Calculated properties

Task: estimate the r2SCAN+U+rVV10 shifted to the HSE06 gap result for CsMnPuCl6 (P312).
Answer: refractive index at 589 nm (across c) 1.62 and refractive index at 589 nm (along c) 1.60

Q: What does r2SCAN+U shifted to the HSE06 gap give for orthorhombic CrGd₂SbO₇ (Imma)?
A: The refractive index at 589 nm (along a) is 2.09, the refractive index at 589 nm (along b) is 2.04 and the refractive index at 589 nm (along c) is 2.05.

Task: estimate the r2SCAN shifted to the HSE06 gap result for γ-antimony trioxide.
Answer: refractive index at 589 nm (along a) 2.24, refractive index at 589 nm (along b) 2.23 and refractive index at 589 nm (along c) 2.21
When Sb2O3 (valentinite) is measured, the refractive index is 2.35 (at 589 nm, anisotropic crystal).

Q: What does r2SCAN shifted to the HSE06 gap give for hexagonal terbium iron gallium sulfide (Tb₃FeGaS₇) (P6₃)?
A: The refractive index at 589 nm (across c) is 2.51 and the refractive index at 589 nm (along c) is 2.57.

Task: estimate the r2SCAN+rVV10 shifted to the HSE06 gap result for monoclinic ThS₂Cl₂ (C2/m).
Answer: refractive index at 589 nm (at 51° from c) 2.04, refractive index at 589 nm (along b) 2.12 and refractive index at 589 nm (at 30° from a) 2.19

Q: What does r2SCAN shifted to the HSE06 gap give for rhombohedral Al₂CO (aluminum monoxycarbide) (R3̄m)?
A: The refractive index at 589 nm (across c) is 2.37 and the refractive index at 589 nm (along c) is 2.39.
Measurements on Al2CO (hexagonal, P63mc) find a refractive index of 2.11 (at 589 nm, in the basal plane) and a refractive index of 2.16 (at 589 nm, along c).

Q: What does r2SCAN+U shifted to the HSE06 gap give for rhombohedral radium cobalt rhenium oxide (Ra₄CoRe₂O₁₂) (R3̄m)?
A: The refractive index at 589 nm (across c) is 2.45 and the refractive index at 589 nm (along c) is 2.42.

Task: estimate the r2SCAN+rVV10 shifted to the HSE06 gap result for C17H15IO2S (P-1).
Answer: refractive index at 589 nm (at 21° from a) 1.65, refractive index at 589 nm (at 28° from b) 1.97 and refractive index at 589 nm (at 24° from c) 2.34

Q: What does r2SCAN+U shifted to the HSE06 gap give for tetragonal bismuth zinc manganese oxide (Bi₂ZnMnO₆) (P4mm)?
A: The refractive index at 589 nm (across c) is 2.77 and the refractive index at 589 nm (along c) is 2.48.

Task: estimate the r2SCAN+rVV10 shifted to the HSE06 gap result for tetragonal cesium rubidium tin chloride (CsRbSnCl₄) (I4mm).
Answer: refractive index at 589 nm (across c) 2.72 and refractive index at 589 nm (along c) 1.85

Task: estimate the r2SCAN+rVV10 shifted to the HSE06 gap result for triclinic C₁₀H₁₈AgN₃O₆ (P1̄).
Answer: refractive index at 589 nm (at 52° from b) 1.76, refractive index at 589 nm (at 41° from a) 1.89 and refractive index at 589 nm (at 30° from c) 3.05

Task: estimate the r2SCAN+rVV10 shifted to the HSE06 gap result for orthorhombic CsNaPdBi₂ intermetallic (Cmcm).
Answer: refractive index at 589 nm (along a) 3.49, refractive index at 589 nm (along b) 2.09 and refractive index at 589 nm (along c) 3.34

Task: estimate the r2SCAN+rVV10 shifted to the HSE06 gap result for C11H10N4 (P-1).
Answer: refractive index at 589 nm (nearly perpendicular to the bc plane) 1.59, refractive index at 589 nm (at 42° from b) 1.92 and refractive index at 589 nm (at 43° from c) 2.19

Q: What does r2SCAN+rVV10 shifted to the HSE06 gap give for SrCa2ZnSe4 (Cmcm)?
A: The refractive index at 589 nm (along a) is 2.46, the refractive index at 589 nm (along b) is 2.45 and the refractive index at 589 nm (along c) is 2.43.

Q: What does r2SCAN+rVV10 shifted to the HSE06 gap give for monoclinic rubidium calcium neptunium sulfide (Rb₃Ca₂NpS₆) (C2/m)?
A: The refractive index at 589 nm (nearly perpendicular to the ab plane) is 2.22, the refractive index at 589 nm (at 4° from a) is 2.37 and the refractive index at 589 nm (along b) is 2.47.

Task: estimate the r2SCAN shifted to the HSE06 gap result for monoclinic silver copper platinum oxide (Ag₂CuPt₂O₆) (C2/m).
Answer: refractive index at 589 nm (nearly perpendicular to the ab plane) 2.33, refractive index at 589 nm (along b) 2.51 and refractive index at 589 nm (at 3° from a) 2.57

Task: estimate the r2SCAN+rVV10 shifted to the HSE06 gap result for monoclinic francium copper chloride (FrCu₂Cl₆) (C2/m).
Answer: refractive index at 589 nm (at 41° from c) 2.21, refractive index at 589 nm (at 48° from a) 2.30 and refractive index at 589 nm (along b) 1.76

Q: What does r2SCAN shifted to the HSE06 gap give for Sr3(BO3)P (P63/mmc)?
A: The refractive index at 589 nm (across c) is 2.28 and the refractive index at 589 nm (along c) is 2.16.

Q: What does r2SCAN+rVV10 shifted to the HSE06 gap give for rhombohedral rubidium sodium lithium antimonide (RbNaLiSb) (R3m)?
A: The refractive index at 589 nm (across c) is 3.05 and the refractive index at 589 nm (along c) is 3.45.

Task: estimate the r2SCAN shifted to the HSE06 gap with spin–orbit coupling result for K2PbP4O12 (I-4).
Answer: refractive index at 589 nm (across c) 1.65 and refractive index at 589 nm (along c) 1.67

Task: estimate the r2SCAN+rVV10 shifted to the HSE06 gap result for orthorhombic C₁₇H₁₈OS₂ (Iba2).
Answer: refractive index at 589 nm (along a) 1.73, refractive index at 589 nm (along b) 1.83 and refractive index at 589 nm (along c) 1.82

Task: estimate the r2SCAN+rVV10 shifted to the HSE06 gap result for Ca5PoSe4 (I4/m).
Answer: refractive index at 589 nm (across c) 2.46 and refractive index at 589 nm (along c) 2.45

Q: What does r2SCAN+rVV10 shifted to the HSE06 gap give for orthorhombic C₅H₃ClCuN₂O₂ (Pbcm)?
A: The refractive index at 589 nm (along a) is 1.83, the refractive index at 589 nm (along b) is 1.72 and the refractive index at 589 nm (along c) is 2.06.

Q: What does r2SCAN+rVV10 shifted to the HSE06 gap give for tetragonal barium lead selenide (Ba₄PbSe₅) (I4)?
A: The refractive index at 589 nm (across c) is 2.54 and the refractive index at 589 nm (along c) is 2.60.